Calculations on B on Al's site next to Sc on Al's site in wurtzite AlN [P63mc] (charge -1, spin 1/2, about C1 symmetry, nucleus: Al with 4 N at 1.90 to 1.94 Å, 2.84 Å from the atom with the most spin) with r2SCAN on HSE06 geometries yield an e²qQ/h of ²⁷Al of -2.01 MHz and an atomic spin population (Voronoi partitioning) of 0.121 electrons.
Calculations on C on Al's site next to Zn on Al's site in alpha-Al2O3 [R-3c] (charge +1, spin 1/2, about C1 symmetry, nucleus: Al with 6 O at 1.86 to 1.96 Å, 1.91 Å from the atom with the most spin) with r2SCAN on HSE06 geometries yield an e²qQ/h of ²⁷Al of 1.87 MHz and an atomic spin population (Voronoi partitioning) of -0.006 electrons.